Task: estimate the r²SCAN ΔSCF on HSE06 geometries result for a Hf atom (bonded to 4 O at 1.99 to 2.30 Å and 1 Hf at 3.37 Å; 1.8 Å from the defect's centre; 4.6 Å into the amorphous HfO2 from the SiO2/HfO2 interface nearest the channel's upper face) at an O vacancy (charge 0; 4.5 Å into the amorphous HfO2 from the SiO2/HfO2 interface nearest the channel's upper face) in a stack of film of HfO2 on SiO2-covered Si(001) (remark: atoms' shifts narrowly missed their lab check; one small model of the interface; a final state kept from drawing electrons into an empty level; the frozen core made Hf's shifts 21% too large in test molecules).
Answer: Hf 4f BE shift (reference: mean peak position inside the amorphous HfO2, defect absent) -0.79 eV

Q: What does HSE06 ΔSCF on r²SCAN geometries give for Sc on Hf's site in HfSiO4 (I41/amd) (charge -1, atom: Hf with 8 O at 2.07 to 2.29 Å, 3.6 Å from the defect) (remark: such values missed their lab check, which had only other elements; the frozen core may make Hf's shifts 10 to 20% too large)?
A: The Hf 4f core-level shift (CLS) referenced to the ideal bulk crystal is -0.37 eV.